Computed values

ordered Sc0.625Ga0.375N (P2/m)
functional: PET-OMat-S (machine-learned potential)
Voigt–Reuss–Hill shear modulus: 101.5 GPa
modulus of elasticity (Hill average): 259.9 GPa
ν (Hill average): 0.280
speed of sound (longitudinal, polycrystalline): 8.000 km/s
vt (polycrystal): 4.426 km/s
Debye temperature (elastic): 661.5 K

GeSnO3 (R3m)
functional: MACE-MPA-0 (machine-learned potential)
Voigt–Reuss–Hill shear modulus: 39.20 GPa
modulus of elasticity (Hill average): 102.7 GPa
elastic stiffness c11: 187.8 GPa
elastic stiffness c12: 98.18 GPa
elastic stiffness c13: 42.18 GPa
elastic stiffness c33: 115.2 GPa

Zn3SeTe2 (C222)
functional: PET-OMAD-S (machine-learned potential)
Voigt–Reuss–Hill shear modulus: 28.38 GPa
modulus of elasticity (Hill average): 73.11 GPa
ν (Hill average): 0.288
speed of sound (longitudinal, polycrystalline): 3.904 km/s
vt (polycrystal): 2.131 km/s
Debye temperature (elastic): 247.1 K

ordered Mg3Si0.5Ge1.5 (Cm)
functional: SevenNet-l3i5 (machine-learned potential)
Voigt–Reuss–Hill shear modulus: 13.00 GPa
modulus of elasticity (Hill average): 36.05 GPa
Γ-point frequency of the computational cell's topmost phonon branch: 261.8 1/cm
ΔE relative to the Amm2 configuration: 0.399 meV per atom
ν (Hill average): 0.386
speed of sound (longitudinal, polycrystalline): 4.634 km/s

SrGeCl6 (Fm-3m)
functional: rev-vdW-DF2
Voigt–Reuss–Hill shear modulus: 8.11 GPa
modulus of elasticity (Hill average): 21.91 GPa
elastic stiffness c11: 64.21 GPa
elastic stiffness c12: 4.85 GPa
elastic stiffness c44: 1.98 GPa

Ti4Ru5Al (P4/mmm)
functional: SevenNet-l3i5 (machine-learned potential)
Voigt–Reuss–Hill shear modulus: 74.58 GPa
modulus of elasticity (Hill average): 203.6 GPa
elastic stiffness c11: 366.9 GPa
elastic stiffness c12: 192.3 GPa
elastic stiffness c13: 189.3 GPa
elastic stiffness c33: 391.6 GPa

Ga5P2AsSb2 (R3m)
functional: PET-MAD-S 1.6 (machine-learned potential)
Voigt–Reuss–Hill shear modulus: 37.86 GPa
modulus of elasticity (Hill average): 94.22 GPa
elastic stiffness c11: 115.5 GPa
elastic stiffness c12: 34.96 GPa
elastic stiffness c13: 29.96 GPa
elastic stiffness c33: 132.2 GPa

TiCoNiAl (P4222)
functional: PET-OMat-S (machine-learned potential)
Voigt–Reuss–Hill shear modulus: 48.50 GPa
modulus of elasticity (Hill average): 131.9 GPa
Γ-point frequency of the computational cell's topmost phonon branch: 336.6 1/cm
ΔE relative to the F-43m configuration: 89.66 meV per atom
ν (Hill average): 0.360

Ir4PdNi (Amm2)
functional: MACE-MPA-0 (machine-learned potential)
Voigt–Reuss–Hill shear modulus: 103.9 GPa
modulus of elasticity (Hill average): 277.0 GPa
ν (Hill average): 0.333
speed of sound (longitudinal, polycrystalline): 4.751 km/s
vt (polycrystal): 2.380 km/s
Debye temperature (elastic): 329.1 K

CaHgAs (C2/m)
functional: HSE06
Voigt–Reuss–Hill shear modulus: 23.39 GPa
modulus of elasticity (Hill average): 60.55 GPa
ν (Hill average): 0.294
speed of sound (longitudinal, polycrystalline): 3.445 km/s
vt (polycrystal): 1.861 km/s
Debye temperature (elastic): 209.1 K

Ga5C3N (P63mc), lattice parameters set to Al5C3N values
functional: PET-MAD-S 1.6+D3(BJ) (machine-learned potential)
Voigt–Reuss–Hill shear modulus: 113.8 GPa
modulus of elasticity (Hill average): 291.6 GPa
elastic stiffness c11: 382.7 GPa
elastic stiffness c12: 162.8 GPa
elastic stiffness c13: 117.7 GPa
elastic stiffness c33: 430.2 GPa

ordered Cd0.2Mg0.8S0.6Te0.4 (Imm2)
functional: r²SCAN
Voigt–Reuss–Hill shear modulus: 16.77 GPa
modulus of elasticity (Hill average): 45.25 GPa
ν (Hill average): 0.349
speed of sound (longitudinal, polycrystalline): 4.576 km/s
vt (polycrystal): 2.205 km/s

Co8Cu (I4/mmm)
functional: PET-OMat-S (machine-learned potential)
Voigt–Reuss–Hill shear modulus: 84.77 GPa
modulus of elasticity (Hill average): 218.8 GPa
elastic stiffness c11: 322.7 GPa
elastic stiffness c12: 61.59 GPa
elastic stiffness c13: 140.0 GPa
elastic stiffness c33: 236.3 GPa

chalcopyrite AgInTe2
functional: r²SCAN
Voigt–Reuss–Hill shear modulus: 14.28 GPa
modulus of elasticity (Hill average): 38.46 GPa
elastic stiffness c11: 53.28 GPa
elastic stiffness c12: 35.59 GPa
elastic stiffness c13: 36.22 GPa

ordered Cd0.25Zn0.75S0.75Te0.25 (R3m)
functional: PET-OMat-S (machine-learned potential)
Voigt–Reuss–Hill shear modulus: 24.88 GPa
modulus of elasticity (Hill average): 64.99 GPa
elastic stiffness c11: 96.83 GPa
elastic stiffness c12: 41.47 GPa
elastic stiffness c13: 31.59 GPa
elastic stiffness c33: 99.23 GPa

Ti3Nb2C4 (C2/m)
functional: PET-OMat-S (machine-learned potential)
Voigt–Reuss–Hill shear modulus: 129.9 GPa
modulus of elasticity (Hill average): 322.0 GPa
ν (Hill average): 0.239
speed of sound (longitudinal, polycrystalline): 7.996 km/s
vt (polycrystal): 4.680 km/s
Debye temperature (elastic): 679.7 K

C2H14F4O5TeZr (P-1)
functional: SevenNet-0+D3(BJ) (machine-learned potential)
Voigt–Reuss–Hill shear modulus: 7.38 GPa
modulus of elasticity (Hill average): 19.89 GPa
ν (Hill average): 0.347

SbGa3P2As2 (Cm)
functional: GFN1-xTB (tight binding)
Voigt–Reuss–Hill shear modulus: 30.84 GPa
modulus of elasticity (Hill average): 79.29 GPa
ν (Hill average): 0.286
speed of sound (longitudinal, polycrystalline): 4.478 km/s
vt (polycrystal): 2.453 km/s
Debye temperature (elastic): 290.7 K

VPt3 (P63/mmc)
functional: SevenNet-0 (machine-learned potential)
Voigt–Reuss–Hill shear modulus: 56.68 GPa
modulus of elasticity (Hill average): 158.6 GPa
structural energy difference relative to the Pm-3m form: -41.46 meV per atom
ν (Hill average): 0.399
speed of sound (longitudinal, polycrystalline): 4.374 km/s
vt (polycrystal): 1.794 km/s

Ba4AsBr5 (Immm)
functional: SOGGA
Voigt–Reuss–Hill shear modulus: 11.20 GPa
modulus of elasticity (Hill average): 28.90 GPa
ν (Hill average): 0.290
speed of sound (longitudinal, polycrystalline): 2.925 km/s
vt (polycrystal): 1.592 km/s

V2PdAgS4 (P312)
functional: PET-MAD-S 1.6 (machine-learned potential)
Voigt–Reuss–Hill shear modulus: 41.45 GPa
modulus of elasticity (Hill average): 109.5 GPa
elastic stiffness c11: 161.7 GPa
elastic stiffness c12: 49.43 GPa
elastic stiffness c13: 51.66 GPa
elastic stiffness c33: 336.0 GPa

Pd3Au4 (Immm)
functional: EAM (force field)
Voigt–Reuss–Hill shear modulus: 35.85 GPa
modulus of elasticity (Hill average): 100.7 GPa
ν (Hill average): 0.404
speed of sound (longitudinal, polycrystalline): 3.688 km/s
vt (polycrystal): 1.478 km/s
Debye temperature (elastic): 197.8 K

Al4BP5 (I-4m2), lattice parameters set to Ga4BP5 values
functional: r²SCAN
Voigt–Reuss–Hill shear modulus: 59.24 GPa
modulus of elasticity (Hill average): 149.6 GPa
elastic stiffness c11: 187.5 GPa
elastic stiffness c12: 41.11 GPa
elastic stiffness c13: 77.40 GPa

CuMn2IO6 (R3)
functional: CHGNet 0.3.0 (machine-learned potential)
Voigt–Reuss–Hill shear modulus: 16.89 GPa
modulus of elasticity (Hill average): 46.56 GPa
elastic stiffness c11: 128.4 GPa
elastic stiffness c12: 87.62 GPa
elastic stiffness c13: 33.45 GPa
elastic stiffness c33: 68.37 GPa